{"compound": "unsupported (111) nanosheet comprising 5 cationic layers of orthorhombic Pca21-Hf0.5Zr0.5O2", "system": "polar axis c, Hf and Zr in alternate planes, with 1 × (O replaced by N on the positive face and O replaced by F on the negative face) per 45 Å² cell", "method": "one-shot HSE06 on r²SCAN+rVV10 orbitals and geometries", "remark": "this method missed its lab check; the k-mesh can miss a band edge", "ionization energy from the bulk VBM at the positive polar surface [eV]": 7.65, "E_vac − E_VBM(bulk) at the negative polar surface [eV]": 7.90}
{"compound": "the gas-phase dissociation GaCl(OEt) → Ga(OEt) + Cl", "method": "B2GP-PLYP-D3(BJ)//ωB97X-D3(BJ)", "remark": "not checked against measurements", "bond dissociation energy (BDE) at 0 K [eV]": 2.14}
{"compound": "surface reaction CH2N(C)CH2(a) → CH2NC(a) + CH2(a) over Ni-terminated Ni2Si(100) (δ phase, axes b < a < c)", "method": "RPBE//rev-vdW-DF2", "remark": "not checked against measurements", "energy change of the surface reaction, each species adsorbed on its own [eV]": -0.62}
{"compound": "porous organosilicate glass (SiCOH) with a CH3:Si ratio of 2:3 (Si27C18O45H54 model)", "system": "reaction Si-CH3 + NH3 → Si-NH2 + CH4 of one molecule with one Si-CH3 bond, at one 1.84 Å bond picked for a low transition state and for a low product, with the attacked Si bonded to 3 O and 1 C, and the leaving C to 3 H and 1 Si at angles of 111°, 111° and 111° to the bond, at the transition state", "method": "r²SCAN+rVV10", "remark": "the glass is a bond-switching model", "imaginary-mode wavenumber with the rest of the host held rigid [cm^-1]": 796, "Si(attacked)–C(leaving) distance [Å]": 2.59, "internuclear distance r between the attacked silicon and the nitrogen of the attacking molecule [Å]": 1.85, "r(N_mol···H_transferred) [Å]": 1.12, "C(leaving)–H(transferred) distance [Å]": 1.62}
{"compound": "wurtzite GaN", "system": "complex formed by a phosphorus atom occupying a nitrogen lattice site and the nitrogen self-interstitial, most favourable atomic arrangement for each defect charge", "method": "HSE06", "remark": "not checked against measurements", "lowest principal value of the force dipole tensor at defect charge q = +1, Fermi level at the top of the valence band (positive when it dilates the crystal) [eV]": 10.9, "elastic dipole P_mid (intermediate eigenvalue, positive for outward expansion of the crystal), charge +1, EF = VBM [eV]": 20.8, "largest elastic dipole eigenvalue at charge +1, Fermi energy at the valence-band maximum (positive if the lattice expands) [eV]": 36.4}
{"compound": "pristine Mo(110)", "system": "C atom (bonded to O and 2 C, and to 2 Mo of the surface) of intact adsorbed acetylacetone (enol), adsorbate coverage of 0.89 per nm²", "method": "r²SCAN ΔSCF on r²SCAN+rVV10 geometries", "remark": "not checked against measurements", "core-level C 1s binding-energy shift (relative to C bonded to O and 2 C in gaseous Hacac, 1.31, 1.38 and 1.49 Å from its heavy neighbours, after adding the adsorbate-free surface's work function) [eV]": -2.11, "initial-state part of the C 1s shift (relative to C bonded to O and 2 C in gaseous Hacac, 1.31, 1.38 and 1.49 Å from its heavy neighbours, after adding the adsorbate-free surface's work function) [eV]": 1.00, "final-state (screening) part of the C 1s shift (relative to C bonded to O and 2 C in gaseous Hacac, 1.31, 1.38 and 1.49 Å from its heavy neighbours, after adding the adsorbate-free surface's work function) [eV]": -3.11}
{"compound": "first transition state in the aqueous cleavage of the Si-O bond of Si(OSi(OH)3)2(OH)-OSi(OH)3 (a cluster model of SiO2) by F⁻", "system": "3 further explicit waters, etchant at 1 mol/L, associative path; at this point: Si-F forms", "method": "B3LYP-D4/C-PCM", "length of the Si–O bond to the leaving group [Å]": 1.640, "modulus of the imaginary frequency ωi [cm^-1]": 166, "interatomic distance r(Si-F) for the developing bond [Å]": 2.140, "∠(forming bond, bond to LG) [degrees]": 83}
{"compound": "the gas-phase dissociative ionization e⁻ + HfF4(NCMe) → HfF4⁺ + MeCN + 2 e⁻", "system": "NCMe: acetonitrile", "method": "r²SCAN-D4//ωB97X-D3(BJ)", "remark": "not checked against measurements", "thermodynamic threshold energy at 0 K [eV]": 14.53}
{"compound": "SrRuO3(001)/wz-AlN(0001)/SrRuO3(001) heterostructure in short circuit with RuO2 electrode termination at both interfaces", "system": "8 cation planes thick, cubic perovskite SrRuO3 strained to fit the film, single domain", "method": "r²SCAN+rVV10", "remark": "this method missed its lab check; an electrode reconstructed; an interface reacted; sensitive to spin; includes any change in the interface's bonding", "change in electron barrier height on polarisation reversal (pointing away from the electrode minus towards it) [eV]": 0.89, "electron barrier change ΔΦn upon switching, scaled to the thick-film limit (polarization away from the electrode minus toward it) [eV]": 0.92, "effective screening length λ_eff [Å]": 0.030}
{"compound": "a (111) superlattice of perovskite SrTiO3 and CaZrO3", "system": "3 and 1 cation planes in turn, stress-free, space group R3, pseudocubic axes a ≤ b ≤ c, single domain at 0 K and fixed strain", "method": "LDA", "remark": "the same calculation in r2SCAN+rVV10 missed its lab check; the cell is polar, so this may be a frozen ferroelectric's response; omits the quantum motion that keeps real SrTiO3 non-polar", "dielectric constant perpendicular to the layers from a finite difference between ±1 MV/cm": 63.4, "polarization induced by 1 MV/cm (normal to the layers, in the stiffer sense) [μC/cm²]": 4.84, "energy density stored at 1 MV/cm (normal to the layers, in the stiffer sense) [J/cm³]": 2.33, "polarization induced by 1 MV/cm (normal to the layers, in the softer sense) [μC/cm²]": 6.20, "energy density stored at 1 MV/cm (normal to the layers, in the softer sense) [J/cm³]": 3.28}
{"compound": "InGaZnO4 in the amorphous state", "system": "O atom (bonded to 1 In and 2 Ga; 3.82 Å from the defect) at interstitial H (charge +1; as a hydroxyl; nearest metals In at 2.4 Å, Zn at 2.5 Å, Zn at 2.6 Å, In at 2.6 Å and Ga at 2.7 Å)", "method": "r2SCAN", "remark": "not checked against measurements; a learned potential made the glass; without the cell's charged background, about 0.2 eV higher per unit of positive charge; with the core hole its sign may differ", "O 1s binding energy shift without final-state effects, relative to the O average in the defect-free film [eV]": 0.12, "initial-state O 1s core-level binding energy shift relative to the same atom in the defect-free structure [eV]": 0.09}
{"compound": "LaScO3 in its perovskite form", "system": "(001) film coherently strained by +1% in plane, P21/m, pseudocubic frame with a ≤ b, monodomain at 0 K and fixed strain", "method": "LDA", "remark": "not checked against measurements", "mean zero-frequency dielectric permittivity ε(0)": 31.6, "static εr perpendicular to the film surface": 28.5, "static dielectric constant along a": 32.4, "static κ along the b axis": 33.9, "static dielectric constant along c": 28.5}
{"compound": "Al2Sr3Si2", "space_group": "No. 71", "system": "r²SCAN geometry, a < b < c setting", "method": "r2SCAN", "ballistic conductance per unit area across the (111) plane [×10¹⁵ S/m²]": 0.225}
{"compound": "model of the native oxide film on cobalt, wurtzite CoO(0001) with bridging OH at a surface density of 5.7 nm⁻²", "system": "reaction Ru(tmm)(CO)3 → Ru(tmm)(CO)2* + CO (Ru(tmm)(CO)3 = tricarbonyl(trimethylenemethane)ruthenium), 1.40 nm² periodic slab model", "method": "optB88-vdW//r²SCAN+rVV10", "remark": "r2SCAN+rVV10 missed its lab check on barriers; a lower path may exist; this method nearly closes the oxide's gap", "reaction barrier from the adsorbed state [eV]": 1.29, "ΔETS (vs. separated reactants) [eV]": 0.63}
{"compound": "EtSH adsorbed on bare W(110)", "system": "coverage 0.88 per nm², intact", "method": "RPA@PBEsol//r²SCAN+rVV10", "remark": "not checked against measurements; at best metastable, as a reacted form is lower in r2SCAN+rVV10", "energy of adsorption, negative when adsorption is favorable [eV]": -1.60}
{"compound": "amorphous indium gallium oxide (In:Ga = 2:1 in atomic ratio) with interstitial oxygen", "system": "at a site where it rests at charge 0 as a peroxide ion, with O bonded to In at 2.26 Å, In at 2.35 Å, and O bonded to Ga at 1.93 Å, In at 2.21 Å, In at 2.40 Å, Fermi level at the conduction band minimum, against ½O2", "method": "r2SCAN", "remark": "a learned potential made the glass; not checked against measurements, and a related check on crystals missed; a single hole may be bound too weakly; one site in one model", "formation energy at charge -1 [eV]": -0.05}